| crystal | symmetry | case | method | result |
|---|---|---|---|---|
| Hf4InGaC2 | R-3m | 1 + 1 superlattice | r²SCAN | density 11.37 g/cm³; mean distance to the nearest neighbour 2.455 Å; lattice constant a 3.296 Å; lattice constant c 42.99 Å; mean distance from Ga to its 12 nearest neighbours 3.109 Å; mean distance from In to its 12 nearest neighbours 3.210 Å |
| Ag2Cd2CsRbSe4 | P-4m2 | SL with (m, n) = (2, 2) | HSE | density 5.583 g/cm³; mean distance to the nearest neighbour 2.946 Å; lattice constant a 4.419 Å; lattice constant c 29.70 Å; mean distance from Cs to its 8 nearest neighbours 3.795 Å; mean distance from Rb to its 8 nearest neighbours 3.717 Å |